First-principles data

Crystal & Space group & System & Method & Remark & Isotropic ²⁹Si hyperfine coupling a [MHz] & Axial ²⁹Si hyperfine coupling b (A∥ = a + 2b) [MHz] \\
\hline
diamond cubic elemental silicon & Fd-3m & vanadium interstitial defect, charge 0, spin 5/2, about Td symmetry, nucleus: Si with 4 Si at 2.35 to 2.36 Å, 8.18 Å from the atom with the most spin, mean of 12 alike & r²SCAN on HSE06 geometries & the ground state is unsure; the isotropic part lacks core polarization & -1.35 & -0.10 \\